Calculated properties

Crystal & Space group & Case & Theory & Remark & Result \\
\hline
clean Ru(0001) vs. AlN(0001) with 75% of the surface Al atoms terminated by NH2 and 25% by NH3 & - & initial uptake of bis(ethylcyclopentadienyl)ruthenium after the inhibitor 3-hexyne (100 Pa; a full layer wherever it stays), p_precursor = 10 Pa & transition-state theory on rev-vdW-DF2//r2SCAN+rVV10 (no better than guessing on published processes) & this method missed its lab check on sticking probabilities; first steps on ideal surfaces, not a film's selectivity; this approach missed its lab check on selectivity; uptake on AlN may be too low; uptake on Ru(0001) is rough & orders of magnitude by which uptake on Ru(0001) is faster than on AlN at 150 °C 17.2; orders of magnitude by which uptake on Ru(0001) is faster than on AlN at 250 °C 13.7; orders of magnitude by which uptake on Ru(0001) is faster than on AlN at 350 °C 11.3 \\
Sr-Pt-Sn compound SrPtSn & Pnma, orthorhombic & r2SCAN-relaxed structure, b < a < c & HSE06 + Boltzmann transport with a constant mean free path & the same calculation in r2SCAN missed its lab check; the mean Hall coefficient's sign depends on the scattering that is assumed & ordinary Hall coefficient R0 at 295 K in a weak field parallel to a (negative for electron-like carriers) 1.65 ×10⁻¹⁰ m³/C; ordinary Hall effect (OHE) coefficient in a weak b-axis magnetic field at 295 K (negative for electrons) -2.58 ×10⁻¹⁰ m³/C; low-field ordinary Hall coefficient RH at 295 K for B ∥ c -0.334 ×10⁻¹⁰ m³/C; orientationally averaged weak-field ordinary Hall coefficient at 295 K -0.420 ×10⁻¹⁰ m³/C \\
SrTiO3 & Pm-3m & cubic perovskite structure, in tension along [111], other stresses relaxed & RPBE & in r2SCAN the structure is unstable, or nearly so, even before it's strained & true tensile stress at 45% strain 50.5 GPa; true tensile stress at 47.5% strain 50.3 GPa; true tensile stress at 50% strain 50.0 GPa; true tensile stress at 52.5% strain 49.4 GPa \\
gaseous BiMe2(iPr) & - & - & PBE0-D3(BJ) & - & shortest Bi–C bond distance between the central atom and a ligand 2.252 Å; d_max(Bi-C), center to ligand 2.274 Å; IAO atomic charge at the Bi center 0.69 e; atoms-in-molecules (AIM) charge of the central Bi atom 0.92 e \\
pristine TiN(100) & - & reaction iPrOH → C3H7O* + H* (by C-H scission, on the surface's metal atoms; iPrOH = isopropanol), 1.16 nm² periodic slab, gas held at 10 Pa & transition-state theory on optB88-vdW//r2SCAN+rVV10 & r2SCAN+rVV10 missed its lab check on sticking probabilities; with estimated vibrations & decadic logarithm of the reverse reaction rate constant, k in s⁻¹, at 250 °C 2.5; log10 of the reactive sticking coefficient at 250 °C -12.3 \\
beta-silicon nitride & - & N on the Si site (N_Si), in the q = -1 charge state & r2SCAN & - & Bader partial charge q on one nitrogen atom lying 0.6 Å from the defect center 0.04 e; Bader charge on a single N atom at 1.4 Å from the defect centre, the lower of 2 distinct values there -1.34 e; Bader charge on a single N atom at 1.4 Å from the defect centre, the higher of 2 distinct values there -1.25 e; Bader partial charge q on one nitrogen atom lying 2.0 Å from the defect center -2.07 e; Bader partial charge q on one nitrogen atom lying 2.4 Å from the defect center -2.18 e; average Bader charge of 4 Si atoms 2.8 Å from the defect center 3.06 e \\
amorphous indium gallium zinc oxide with an atomic ratio of In:Ga:Zn = 3:1:1 & - & In atom (bonded to 5 O; to 6 O without the defect; 3.01 Å from the defect) at an O vacancy holding one H (charge +1; as H on metal; the missing O was bonded to 1 In and 3 Zn; nearest metals Zn at 2.0 Å, Zn at 2.1 Å, Zn at 2.4 Å, In at 2.5 Å and In at 3.0 Å) & LAK on r2SCAN geometries & such values missed their lab check, which had only other elements; a learned potential made the glass; the sign means little, as η is near 1 & quadrupole coupling constant C_Q of ¹¹⁵In -232 MHz \\
the aqueous conversion of [Cu(C4H4O5)(H2O)5] (octahedral, doublet, ligand bound by 1 carboxyl O, protonated at alcohol O) to [Cu(C4H4O5)(H2O)2] (square pyramidal, doublet, ligand bound by 1 alcohol OH and 2 carboxyl O, protonated at coordinated alcohol O) & - & balanced by liquid water; ligand, in any protonation state: L-malate & LC-ωPBE-D3(BJ)/SMD//B3LYP-D4 with no outer waters & not checked against measurements & standard Gibbs free energy change at 25 °C -29.3 kJ mol⁻¹ \\
amorphous SiCN:H with a hydrogen content of 39 at.% (simulation cell Si36N22C28H54) & - & reaction Si-N + HBr → Si-Br + H-N of one molecule with one Si-N bond, at one 1.77 Å bond picked for a low transition state, with the attacked Si bonded to 1 H, 1 N and 2 C, and the leaving N to 1 H and 2 Si at angles of 114° and 121° to the bond & rev-vdW-DF2 on r2SCAN+rVV10 geometries & barely checked against measurements; the glass is a bond-switching model; probably about 0.2 eV too low, to judge by coupled cluster on molecules; the highest of 2 saddles & energy of the activated complex relative to the free gas and the bare glass -0.13 eV; Ea (from the molecule's lowest state next to the bond) 0.30 eV \\
adsorbed MoI on Mo(111) & - & - & r2SCAN+rVV10//rev-vdW-DF2 & the same calculation in rev-vdW-DF2 missed its lab check & E_form (ref. Mo(s), HI(g), H2(g)) -2.58 eV \\
amorphous ternary oxide containing indium and zinc in a mole ratio of 1 to 1 & - & Zn atom (bonded to 4 O; 3.94 Å from the defect) at interstitial H (charge +1; as a hydroxyl; nearest metals Zn at 2.5 Å, Zn at 2.6 Å, Zn at 2.6 Å, Zn at 2.7 Å and Zn at 2.7 Å) & r2SCAN & not checked against measurements; a learned potential made the glass; the structure isn't a minimum in HSE06; includes a lasting rearrangement of the glass; without the cell's charged background, about 0.2 eV higher per unit of positive charge; with the core hole its sign may differ & initial-state Zn 1s core-level shift (CLS) from the mean Zn binding energy in the defect-free film -0.09 eV; initial-state Zn 1s core-level binding energy shift relative to the same atom in the defect-free structure -0.01 eV \\
Yb-substituted wurtzite GaN (33.3% cation-site substitution) & - & zero pressure, single Ga32Yb16N48 SQS realization, lowest switching path found with all atoms free to move independently, 48 f.u. & LDA & not checked against measurements & energy barrier to polarisation reversal, ΔEb 65.8 meV per formula unit \\
Al2O3 on indium-terminated (001) InAs & - & Al atom (bonded to 5 O at 1.79 to 1.89 Å; 2.9 Å into the amorphous Al2O3 from the interface) in a stack & HSE06 & one small model of the interface & IAO partial charge on Al in the ground state 1.31 e \\
Σ9 (114)[1-10] symmetric tilt grain boundary in CsCl-type RuAl & - & - & RPBE & not checked against measurements & interfacial energy of the grain boundary 1.459 J m⁻² \\
Al(N(CH3)2)Cl2 adsorbed on Al-terminated Al3Ta(110) & - & - & rev-vdW-DF2 & this method missed its lab check & binding energy to the surface (negative if bound) -2.74 eV; ΔE_form, energy zero set by solid Al and CH4, NH3, HCl and H2 gases -3.28 eV \\
ZrO2:(Al,Ta) in the polar Pca2₁ phase, on 3.12% and 3.12% of cation sites respectively & - & fully relaxed at zero stress, one Zr30AlTaO64 special quasirandom structure, uniform switching path that exchanges the polar and spacer layers & r2SCAN+rVV10 & the band's highest image may be no saddle; another path to the same state is lower & volume per cation site (TS) 36.08 Å3; computed energy gap (at the transition state) 4.6 eV \\